With r²SCAN+U, we obtain for cobalt hydroxybromide in C2/m a heat of formation of -1.14 eV atom⁻¹.
With r²SCAN+U, we obtain for cobalt(II) hexafluorosilicate in R-3 a heat of formation of -3.04 eV atom⁻¹.
Calculations on cervantite (diantimony tetroxide) with DFT (r2SCAN) yield a heat of formation of -1.50 eV atom⁻¹. Experimentally, it has a formation enthalpy of -907.5 kJ/mol for Sb2O4 (cervantite, 298.15 K).
Calculations on CuScSnSe2S in Cmcm with DFT (r2SCAN) yield a heat of formation of -1.03 eV atom⁻¹.